Calculated properties

r2SCAN+rVV10 predicts that CdTl3Rb3Br8 in R-3m has a mean Bader atomic volume of rubidium of 28.7 Å3, a mean Bader atomic volume of thallium of 33.6 Å3, a mean Bader atomic volume of cadmium of 17.5 Å3 and a mean Bader atomic volume of bromine of 40.9 Å3.